| formula | case | theory | remark | result |
|---|---|---|---|---|
| a-SiO2 with a free-OH surface coverage of 1.4 groups/nm² | etch step (*O)3Si(OH) + HF(g) + HF(g) → (*O)3SiF + HF(g) + H2O(g) (HF replacing OH, with a second HF as the proton's relay), Si site with initial Si-O bond lengths of 1.62, 1.63, 1.65 and 1.66 Å, cleavage of the 1.62 Å bond, 1.45 nm² surface cell | transition-state theory on r²SCAN+rVV10 | this method missed its lab check on barriers; a higher saddle may lie on the way; one patch of a glass that a learned potential made; one site of one small amorphous model; the surface is metastable, as it has a lower form | log10 of the rate constant in s⁻¹ for reaction from the adsorbed state at 25 °C -5.4; log10 of the rate constant in s⁻¹ for reaction from the adsorbed state at 250 °C 2.9; log10 of the rate constant in s⁻¹ for reaction from the adsorbed state at 600 °C 7.4 |
| otherwise clean Si(001)-2×1 under −1.5% in-plane strain | reaction SiH2Cl* → SiH2* + Cl* (decomposition of an adsorbed fragment; the group's Cl moves to a surface Si atom that is three or more bonds from its site, and its Si atom bonds to a surface Si atom that is two bonds from its site) at the two atoms of one dimer (Si-SiH2Cl and Si-Cl), surface supercell of 2.29 nm² | transition-state theory on r²SCAN+rVV10 | this method missed its lab check on barriers; a state with two lone dangling bonds may have a lower, spin-polarized form | log10(k/s⁻¹) at 400 °C 7.7; log10(k/s⁻¹) at 600 °C 8.6; log10(k/s⁻¹) at 800 °C 9.2; log10(k/s⁻¹) at 1000 °C 9.6 |
| hydrogen-covered Si0.5Ge0.5 (001) surface with 2×1 periodicity, apart from the reaction site | reaction Si2H6(g) → SiH3* + SiH3* (dissociative adsorption) at the two atoms of one dimer (bare Si and bare Si), surface supercell of 2.46 nm² | transition-state theory on HSE06-D3(BJ)//r²SCAN+rVV10 | r2SCAN+rVV10 missed its lab check on barriers; one random arrangement of the alloy | log10 of the rate constant in s⁻¹ from the adsorbed state at 800 °C 10.2; log10 of the rate constant in s⁻¹ from the adsorbed state at 1000 °C 10.5 |
| W(110) with 3.5 Cl per nm² on its terrace | etch step *WCl3 + *Cl → WCl4(g) (the W is an adatom, and takes Cl from the terrace), 1.13 nm² cell | transition-state theory on rev-vdW-DF2//r²SCAN+rVV10 | not checked against measurements; a higher saddle may lie on the way; the products lie above the transition state | log10(k/s⁻¹) for barrier crossing at 25 °C 3.6; log10(k/s⁻¹) for barrier crossing at 250 °C 7.7; log10(k/s⁻¹) for barrier crossing at 600 °C 9.8 |